| Compound | Symmetry | Functional | Formation energy [eV atom⁻¹] |
|---|---|---|---|
| Ti3Ru2Fe | P4/mmm | GGA-PBEsol | -0.64 |
| ScCdGa | P-6m2 | GGA-PBEsol | -0.44 |